Simulation summary

MoSTe (R3m), +3.6% biaxial strain in the (0001) plane, other dimensions held by DFT (LDA) -> theoretical minimum direct energy gap 1.184 eV
AlAuAsI (R3m, no. 160), +0.8% biaxial strain parallel to (0001) by DFT (PBE) -> theoretical minimum direct energy gap 0.881 eV